{"formula": "CaTiBr6", "sg": "P312", "xc": "rev-vdW-DF2", "density [g/cm³]": 3.79, "energy above competing phases [meV/atom]": 29}
{"formula": "SbOF3", "sg": "Cmc21", "xc": "HSE06+D3", "calculated least direct gap [eV]": 4.58, "density [g/cm³]": 4.86, "energy above competing phases [meV/atom]": 6}
{"formula": "LaCo2Ga8", "sg": "Pbam", "case": "compare: mixture", "xc": "LDA against the same mixture", "energy in LDA above the mixture of its competing phases [meV per atom]": -13}
{"formula": "tetragonal CsPb2Cl5", "sg": "I4/mcm", "xc": "DD-RSH-CAM with spin-orbit coupling", "calculated excess of the least direct gap over the band gap by DD-RSH-CAM [eV]": 0.20}
{"formula": "BCl3 in a process run at 120 °C", "xc": "B3LYP-D3(BJ)", "reaction energy on oxide [eV]": -0.72}
{"formula": "CeOs3", "sg": "Pm-3m", "xc": "PBE", "density [g/cm³]": 17.44, "energy above competing phases [meV/atom]": 448, "cohesive energy [eV/atom]": 7.12, "states at Fermi level [per eV per atom]": 1.05}
{"formula": "PtRhF5", "sg": "Imma", "xc": "r2SCAN", "calculated least direct gap [eV]": 1.38}
{"formula": "DyFeNiSi2", "sg": "I-4m2", "xc": "PBEsol", "remark": "4f moments left out", "net magnetic moment [μB/atom]": 0.00}
{"formula": "Ca2Ir2Si", "sg": "C2/c", "xc": "r2SCAN", "density [g/cm³]": 8.11, "energy above competing phases [meV/atom]": -87, "cohesive energy [eV/atom]": 5.42, "states at Fermi level [per eV per atom]": 0.23}
{"formula": "Sr(OH)2", "sg": "Pnma", "xc": "r2SCAN", "density [g/cm³]": 3.47, "energy above competing phases [meV/atom]": -53, "cohesive energy [eV/atom]": 4.40}
{"formula": "CH3|Si4|CH3 with 5.5×10¹² electrons per cm²", "xc": "LDA (charged gate)", "Stark shift of the gap [meV]": -33, "gate voltage [V]": 1.75, "capacitance-equivalent thickness [nm]": 1.77}
{"formula": "ordered Cs0.6Li0.4YO2", "sg": "R3m", "xc": "r2SCAN", "formation energy [eV/atom]": -2.96}
{"formula": "LiBa2P", "sg": "P63/mmc", "xc": "BEEF-vdW", "net magnetic moment [μB/atom]": 0.13}
{"formula": "Sr2TeF2", "sg": "I4/mmm", "xc": "r2SCAN+rVV10", "net magnetic moment [μB/atom]": 0.00}
{"formula": "YPd2Al3", "sg": "P6/mmm", "xc": "r2SCAN", "density [g/cm³]": 6.07, "energy above competing phases [meV/atom]": -35, "cohesive energy [eV/atom]": 4.75, "states at Fermi level [per eV per atom]": 0.37}
{"formula": "(111) LaPt3 surface", "sg": "Pm-3m", "xc": "PBE", "surface energy [J/m2]": 1.17}